DFT results

scotlandite (lead sulphite); r2SCAN+rVV10; magnetic moment 0.0 μB per atom
tungsten(IV) sulfide (WS2) [R3m]; DFT (PBE); magnetic moment 0.0 μB per atom
TmLuO3 [R32]; DFT (PBEsol) (remark: 4f moments left out); magnetic moment 0.0 μB per atom
Au3 Br1 Te1 [R3m]; r2SCAN+rVV10; magnetic moment 0.0 μB per atom
caesium hexafluoroplatinate(IV) (Cs2PtF6) [P-3m1]; DFT (PBE); magnetic moment 0.0 μB per atom
beta-LiSn; r2SCAN meta-GGA; magnetic moment 0.0 μB per atom
B11 TiCu; DFT (PBE); magnetic moment 0.0 μB per atom
Cl3 K1 Pd1 [Cmcm]; r2SCAN meta-GGA; magnetic moment 0.0 μB per atom
NiCoFeO4 [Cm]; r2SCAN+U; magnetic moment 0.3 μB per atom
Ca2 Pt2 Tl1 [Immm]; r2SCAN meta-GGA; magnetic moment 0.0 μB per atom
Co1 O6 Sr2 Tc1 [C2/m]; r2SCAN+U; magnetic moment 0.0 μB per atom
Co1 Li1 Na2 O4 [P-1]; r2SCAN meta-GGA (remark: the magnetic order is undecided); magnetic moment 0.2 μB per atom